Simulation summary

formula	space group	case	functional	remark	theoretical band gap [eV]	experimental value
Sc2Te3	-	sheet, -1% uniaxial strain along a shortest lattice vector	HSE06	-	1.24	-
ordered Hf0.5Zr0.5O2	P-4m2, No. 115	at 20 GPa	PW91	-	4.14	-
LiCs2SbI6	P4/mmm, No. 123	-	HSE06	-	0.00	-
ordered PbS0.9Se0.1	C2/m, No. 12	+1.5% uniaxial strain along [001]	PBEsol	doubtful: the gap is so narrow that the bands may be crossed or inverted	0.09	-
InS	C2/m, No. 12	+1% biaxial strain in the (001) plane	PBE+D3(BJ)	-	0.57	unstrained InS (orthorhombic, Pnnm): band gap 1.9 eV
Ba2Si	Fm-3m, No. 225	+1.5% biaxial strain in the (001) plane	PBE	-	0.00	-
SnAu2In	F-43m, No. 216	on the lattice of AgAu2Sn	LDA (VWN)	-	0.00	-
ordered Si0.5Ge0.25Sn0.25	P-6m2, No. 187	+1.2% biaxial strain in the (0001) plane	optB88-vdW	-	0.00	-